VZr/ZrO2 gate stack
functional: r2SCAN
remark: a learned potential made the glass; this method failed a lab check: effective work function on HfO₂
gate electrode EWF: 3.75 eV

Ag(111) coating on BaWO4(101)
functional: r2SCAN+rVV10
remark: this method failed a lab check: a work of adhesion's change between two substrates
work of separation W_sep: 0.430 J/m²
W_adh (upper limit 2 × metal surface energy): 0.430 J/m²
contact angle θ: 131 °

Pd7Se2(10-1) deposited on YGe(001)
functional: r2SCAN+rVV10
work of separation W_sep: 3.08 J/m²
shortest distance across the interface: 2.41 Å
CPD: 1.78 eV

Ru–Ge(111) interface
functional: r2SCAN with HSE06 band edges
Schottky barrier Φn: 0.472 eV
Schottky barrier Φp: 0.180 eV
measured: Ru on Ge: Schottky barrier for electrons 0.38 eV (300 K, n-type; average where reported values spread)

InPO4/GaN gate stack
functional: r2SCAN
remark: a learned potential made the glass
volumetric mass density of the gate dielectric: 3.79 g/cc
ε∞ of the gate dielectric: 2.59

CuInO2(01-12) with a Cu2O(111) overlayer
functional: r2SCAN+rVV10 with HSE06 band edges
VBO (film − the substrate): 0.424 eV
CBO (film − the substrate): 0.689 eV

InSe(0001) (P63/mmc) deposited on BaAgP(0001)
functional: r2SCAN+rVV10
work of separation W_sep: 0.479 J/m²
shortest distance across the interface: 3.21 Å
dipole-induced potential shift at the interface: 2.45 eV

MoSe2(0001) with a MgMoN2(0001) overlayer
functional: r2SCAN+rVV10 with HSE06 band edges
VBO (film − the substrate): 1.11 eV
CBO (film − the substrate): 0.988 eV